At the PET-OMat-S (machine-learned potential) level, PtCo4Ni3 (P3m1) shows a ΔE_f of 0.04 eV per atom.